Mg3Y3RhCuZn [P3], neutral Y vacancy, 27-atom cell, from the pure elements
functional: HSE06
remark: doubtful: it includes the strain energy of another functional's geometry
defect formation energy: 2.8 eV

rhombohedral Ti2V2C3N [#166], neutral vanadium on the titanium site, 32-atom cell, from the pure elements
functional: PBEsol
defect formation energy: 1.2 eV

HfZrCSb [P-3m1], neutral C interstitial, 32-atom cell, from the pure elements
functional: PET-OMAD-S (machine-learned potential)
defect formation energy: 2.2 eV

orthorhombic Ru5Pt3 [#35], neutral missing ruthenium atom (next to 5 Pt and 7 Ru), 32-atom cell, Ru-rich
functional: PBEsol
defect formation energy: 1.3 eV

trigonal TiSnPt2S8 [#156], neutral tin self-interstitial, 36-atom cell, from the pure elements
functional: rVV10
defect formation energy: 0.4 eV

ScMoO4F [C2/m], neutral Sc vacancy, 28-atom cell, from the pure elements
functional: r2SCAN
remark: doubtful: the cell isn't fully relaxed
defect formation energy: 17.3 eV

triclinic Na4NiTeO6 [#2], neutral missing nickel atom, 48-atom cell, from the pure elements
functional: PBEsol
remark: doubtful
defect formation energy: 1.7 eV

orthorhombic HfSe5 [#63], neutral missing hafnium atom, 36-atom cell, Hf-rich
functional: rev-vdW-DF2
remark: doubtful
defect formation energy: 6.0 eV

tetragonal Pt4GaSi [#123], neutral silicon on the platinum site, 24-atom cell, from the pure elements
functional: MACE-MPA-0 (machine-learned potential)
defect formation energy: 1.4 eV

cubic ScIrRh6 [#225], neutral iridium on the rhodium site, 32-atom cell, from the pure elements
functional: HSE06
remark: doubtful: it includes the strain energy of another functional's geometry
defect formation energy: 0.0 eV

monoclinic TiMo3STe7 [#6], neutral molybdenum on the tellurium site (site 4 of 7), 24-atom cell, from the pure elements
functional: r2SCAN
remark: doubtful: it includes the strain energy of another functional's geometry
defect formation energy: 4.1 eV

tetragonal InGaAl2N4 [#121], neutral gallium on the nitrogen site, 40-atom cell, from the pure elements
functional: r2SCAN
defect formation energy: 7.3 eV

triclinic SrAg2BiF8 [#2], neutral silver self-interstitial, 36-atom cell, from the pure elements
functional: PET-MAD-S 1.6 (machine-learned potential)
remark: doubtful
defect formation energy: 0.0 eV

orthorhombic AgCu7 [#65], neutral missing copper atom (site 3 of 3), 32-atom cell, Cu-rich
functional: BLYP
remark: doubtful: it includes the strain energy of another functional's geometry
defect formation energy: 0.3 eV

monoclinic Al2Ge2O7 [#11], neutral missing oxygen atom (site 5 of 5), 44-atom cell, from the pure elements
functional: r2SCAN
defect formation energy: 4.2 eV

monoclinic HfSnGe2O8 [#12], neutral missing oxygen atom (next to 2 Ge and 1 Sn), 36-atom cell, from the pure elements
functional: MS1
remark: doubtful: it includes the strain energy of another functional's geometry
defect formation energy: 3.9 eV

orthorhombic In4NP3 [#38], neutral missing phosphorus atom (site 2 of 2), 32-atom cell, from the pure elements
functional: r2SCAN
defect formation energy: 1.7 eV

orthorhombic NbMo2ReS8 [#44], neutral missing sulfur atom (site 4 of 4), 24-atom cell, from the pure elements
functional: vdW-DF-cx
remark: doubtful: it includes the strain energy of another functional's geometry
defect formation energy: 3.6 eV

MnIn2SnO6 [R-3], neutral F interstitial, 30-atom cell, from the pure elements
functional: vdW-DF2
remark: not the ground state; doubtful: it includes the strain energy of another functional's geometry
defect formation energy: -4.7 eV

tetragonal La2IrNi4Sb3 [#115], neutral nickel on the antimony site (4-fold site), 30-atom cell, from the pure elements
functional: HSE06
remark: doubtful: it includes the strain energy of another functional's geometry
defect formation energy: 1.8 eV

tetragonal Rb2PdAgF6 [#139], neutral missing rubidium atom, 30-atom cell, from the pure elements
functional: PBEsol
defect formation energy: 3.7 eV

RbKSe5 [Cm], neutral Se vacancy (5-fold site), 28-atom cell, from the pure elements
functional: PBEsol
defect formation energy: 0.6 eV

tetragonal ZrTiSi2Se2 [#99], neutral selenium on the silicon site, 24-atom cell, from the pure elements
functional: BEEF-vdW
defect formation energy: 0.7 eV

In6Ga2Te3Se5 [P3m1], neutral Se vacancy (site 4 of 5), 48-atom cell, from the pure elements
functional: rVV10
defect formation energy: 2.3 eV